Simulation summary

HSE06 gives LiKB2O4 [Pmn21] an enthalpy of formation of -2.38 eV atom⁻¹. r²SCAN+U gives SrFeSn2O6 [P63/mcm] an enthalpy of formation of -2.11 eV atom⁻¹. r2SCAN predicts that KAgC2N2 [R-3] has an enthalpy of formation of -0.05 eV atom⁻¹. As measured, KAgC2N2 (P-31c) has a formation enthalpy of -16.3 kJ/mol, or -0.0282 eV/atom (298.15 K). PBE predicts that Fe4HfSi2 [P42/mnm] has an enthalpy of formation of -0.50 eV atom⁻¹. r2SCAN predicts that BaC2 [P4/mmm] has an enthalpy of formation of 0.08 eV atom⁻¹. Experimentally, BaC2 (I4/mmm) has a formation enthalpy of -74.9 kJ/mol (298.15 K). r²SCANh gives MgGeO3 ilmenite an enthalpy of formation of -2.36 eV atom⁻¹. In experiments on MgGeO3 (phase not stated), the formation enthalpy is -1208.3 kJ/mol (298 K). PBE predicts that Be5B2 [I41/amd] has an enthalpy of formation of 0.04 eV atom⁻¹. r2SCAN gives Zn2Au2Pd [I4/mmm] (no spin) an enthalpy of formation of -0.35 eV atom⁻¹.